- anti-La2O3-type magnesium nitride: hybrid DFT (HSE06) calculated E_g (direct) 2.835 eV; vs measured: Mg3N2 (anti-bixbyite, Ia-3): band gap 2.8 eV
- Al₂SeSCl₂ [No. 6], +2.4% uniaxial strain along [010]: HSE06+D3 calculated E_g (direct) 4.572 eV, median optical transition energy E_med 8.837 eV, strain-induced change in total energy 3.269 meV per atom, σ_uniaxial (tensile > 0) 1.692 GPa
- lithium hexafluorogermanate [No. 150]: GW (G₀W₀@r²SCAN) calculated E_g (direct) 11.68 eV
- ordered In₀.₇₅Ga₀.₂₅N [No. 166], at 7.5 GPa: hybrid DFT (HSE06) calculated E_g (direct) 1.851 eV